Simulation summary

Q: What does DFT-PBEsol give for the (10-10) surface of ScGaN2 [R-3m] (3.6 Å film)?
A: The mean distance to the nearest neighbour is 1.972 Å, the distance between the film's outermost nuclei is 2.481 Å and the shortest distance between two atoms is 1.932 Å.

Task: estimate the DFT-PBE result for the (11-20) surface of RuNi [R-3m] (5.2 Å film).
Answer: mean distance to the nearest neighbour 2.476 Å, distance between the film's outermost nuclei 3.613 Å and shortest distance between two atoms 2.476 Å

Task: estimate the rev-vdW-DF2 result for a sheet of alpha-GeSe [Pnma] (4 layers).
Answer: mean distance to the nearest neighbour 2.573 Å, height between the outermost atoms 19.18 Å and mean spacing of the layers 5.519 Å

Task: estimate the DFT-r2SCAN result for the (10-10) surface of wurtzite AlP [P63mc] (13.4 Å film).
Answer: mean distance to the nearest neighbour 2.328 Å, distance between the film's outermost nuclei 11.51 Å and shortest distance between two atoms 2.241 Å

Q: What does DFT-PBEsol give for a Fe2Co(100) slab [Fmmm] (7.0 Å slab)?
A: The mean distance to the nearest neighbour is 2.357 Å, the distance between the film's outermost nuclei is 5.527 Å and the shortest distance between two atoms is 2.333 Å.

Q: What does DFT-PBEsol give for an O3-LiMoO2(11-20) slab (6.9 Å slab)?
A: The mean distance to the nearest neighbour is 2.010 Å, the distance between the film's outermost nuclei is 5.637 Å and the shortest distance between two atoms is 1.960 Å.

Task: estimate the DFT-PBE result for a (100) slab of SnP (tin monophosphide) [I4mm] (11.6 Å slab).
Answer: mean distance to the nearest neighbour 2.609 Å, distance between the film's outermost nuclei 9.528 Å and shortest distance between two atoms 2.580 Å

Q: What does DFT-PBE give for a CaMg(11-20) slab [R-3m] (14.8 Å slab)?
A: The mean distance to the nearest neighbour is 3.392 Å, the distance between the film's outermost nuclei is 13.07 Å and the shortest distance between two atoms is 3.252 Å.